Simulation summary

DFT (r2SCAN) predicts that the (-211) twin boundary in monoclinic ZrO2 (remark: not checked against measurements) has a bulk cleavage energy on the grain boundary planes of 2.89 J m⁻².

DFT (r2SCAN) predicts that the Σ33 (225)[1-10] symmetric tilt grain boundary in fcc Au (remark: not checked against measurements) has a bulk cleavage energy on the grain boundary planes of 2.09 J m⁻².